When PbBaN2C2S2Cl2 (Pm) is calculated with HSE06 (remark: doubtful: it includes the strain energy of another functional's geometry), the BaNCSCl–PbNCSCl mixing energy (P21/m endmembers as reference) is 9.853 meV atom⁻¹.